Computed values

Calculations on a K_i center in FeSi-type RuSi with DD-RSH-CAM (remark: the carriers may be the host's own; a lower state may be missing; the guest may have taken a host atom's site; a further charge may be stable; this method missed its lab check) yield a highest stable charge q of 1 e and a lower limit of the stable charge states of 0.00 e.
With PBE0-D3(BJ) on r2SCAN+rVV10 geometries, we obtain for the reaction Si-Si + CH3OH → Si-OCH3 + H-Si of one molecule with one Si-Si bond in hydrogenated a-Si containing 10 atomic percent hydrogen (represented by H12Si108) (for one 2.38 Å bond taken as typical, between an attacked Si with 4 Si nearest neighbours and a leaving Si with 4, at 96°, 110° and 131° to the bond) (remark: the same calculation in r2SCAN+rVV10 missed its lab check on reaction energies; a learned potential made the glass; some cells of the glass have a lower form; the search may have missed a lower form) a ΔEr with respect to the isolated gas molecule and the empty glass host (exothermic if < 0) of 1.73 eV.
Calculations on the gas-phase reaction TiCl3(OAc) → TiCl3 + OAc with a collision-limit estimate on CCSD(T)//PBE0-D3(BJ) (remark: not checked against measurements; the program warned about an electronic state) yield a log₁₀ of the upper-bound high-pressure-limit rate coefficient in s⁻¹ at 200 °C of -25.6, a log₁₀ of the upper-bound high-pressure-limit rate coefficient in s⁻¹ at 300 °C of -17.8 and a log₁₀ of the upper-bound high-pressure-limit rate coefficient in s⁻¹ at 400 °C of -12.3.
Calculations on a C atom (in C12H33HfN4; bonded to 2 H, N and C; C-N 1.48 Å, C-C 1.52 Å) of reacted Hf(NEtMe)4 (turned into C12H33HfN4 (with H from the slab, on O)) on OH-terminated amorphous SiO2 (4.1 OH nm⁻²) (surface coverage 0.69 nm⁻²) with PBEsol ΔSCF on r2SCAN+rVV10 geometries (remark: not checked against measurements; one small patch, and a learned potential made the glass; the surface is metastable, as it has a lower form; other products may be lower) yield a XPS chemical shift of C 1s vs. C bonded to 2 H, N and C in Hf(NEtMe)4(g) of -0.02 eV.